Simulation summary

LuNi₄Au [F4̄3m] by r2SCAN meta-GGA => DOS at EF 0.86 per eV per atom
BaMg2Si2 [P21/m] by r2SCAN meta-GGA => DOS at EF 0.16 per eV per atom